Computed values

* ordered TiI2.5Br0.5 [Cm]: HSE06 (remark: doubtful: it includes the strain energy of another functional's geometry) formation energy -1.2 eV per atom
* ZrTi3C2Se2 [P3m1]: r2SCAN formation energy -1.3 eV per atom
* Ag5Si [C2/m]: PBEsol formation energy 0.1 eV per atom
* CoRu8 [I4/mmm]: PBEsol formation energy 0.1 eV per atom